Compound	Symmetry	Case	Functional	Remark	Result
IrCo2	#164	neutral cobalt vacancy (VCo), 27-atom cell	GGA-PBEsol	not the ground state	electronic DOS in a window of about ±0.4 eV centered on the Fermi energy 1.365 states/eV per atom; spin polarization near EF -26.46 %; M_tot per cell 28.84 μ_B; maximum site-projected spin moment 1.704 μ_B
Sr2Au2AsBi	Amm2	-	GGA-PBE	-	computed energy band gap 0.00 eV
B3 AlP (110) surface	-	5.8 Å film	WC	doubtful: it includes the strain energy of another functional's geometry	specific surface energy 1.05 J/m²
Ga2SeS	#164	neutral gallium vacancy (VGa) (next to 1 Ga and 3 Se), 32-atom cell, from the pure elements	SevenNet-l3i5 (machine-learned potential)	doubtful: it includes the strain energy of another functional's geometry	defect formation enthalpy ΔHf 2.63 eV
Ir2PdCuB2	Cc	neutral Cu-on-B antisite (next to 1 Cu, 4 Ir and 2 Pd), 24-atom cell, from the pure elements	vdW-DF-cx	doubtful: it includes the strain energy of another functional's geometry	defect formation enthalpy ΔHf 3.42 eV
InSb	-	(100)-oriented slab, about 14 Å thick, with P for the outermost Sb	GGA-PBEsol	-	work function 4.35 eV
Al4As2PSb	#6	-	GFN1-xTB (tight binding)	-	largest normal-mode wavenumber at the simulation cell's Brillouin-zone center 413.5 cm^-1; enthalpy of mixing ΔH_mix from the Pmm2 end members Al4As3Sb and Al4P3Sb -10.73 meV atom⁻¹
GdYGe2	#38	-	GGA-PBEsol	-	a-axis length 3.920 angstrom; b-axis lattice constant 4.274 angstrom; length of lattice vector c 10.66 angstrom; D_calc 7.277 g/cm³; average nearest-neighbor distance 2.803 angstrom; minimum interatomic distance 2.650 angstrom
InAlS3	#161	-	PET-OMat-S (machine-learned potential)	-	formation energy per atom -0.74 eV/atom
Sn5CGe4	#44	-	r²SCAN	doubtful: it includes the strain energy of another functional's geometry	formation energy per atom 0.27 eV/atom
SnSeS	#1	isolated sheet, 2 layers	HSE06@PBE	-	computed direct band gap 1.787 eV
ZrTi5N6	#12	-	PET-OMat-S (machine-learned potential)	-	volume per atom 10.1 Å^3/atom
Sb2SeTe2	#1	neutral tellurium vacancy (VTe) (site 1 of 4), 30-atom cell, from the pure elements	SevenNet-l3i5+D3(BJ) (machine-learned potential)	-	defect formation enthalpy ΔHf 1.25 eV
Ba2SnPbZr4O12	#38	-	HSE	doubtful: it includes the strain energy of another functional's geometry	enthalpy of mixing ΔH_mix from the Pmm2 end members BaPbZr2O6 and BaSnZr2O6 -5.311 meV atom⁻¹
ZrTiSi2	#31	-	GGA-PBEsol	-	volume per atom 15.9 Å^3/atom
WZrSi2	-	(010)-oriented slab, about 10 Å thick (on the ordered crystal's own axes)	PBE+SOC	-	electronic DOS in a window of about ±0.2 eV centered on the Fermi energy 0.711 states/eV per atom